Compound  Space group  Case  Theory  Remark  Result
C₂InSiTi₄  P6̄m2, No. 187  -  r2SCAN+SOC  -  ΔH_f -0.9 eV atom⁻¹
BiCa₂IrO₆  P1̄, No. 2  on the lattice of Sr2IrBiO6  r2SCAN  doubtful  calculated energy gap 0.0 eV
BGaN₂  Aem2, No. 39  -  rev-vdW-DF2  -  ΔH_f -0.7 eV atom⁻¹
Mg₃S₂Te  P3̄m1, No. 164  -  CHGNet 0.3.0 (machine-learned potential)  -  volume per atom 21 Å^3/atom